Compound, Space group, Functional, Volume [Å³ per atom]
3R-MoSe2, R3m, DFT (LDA), 19.5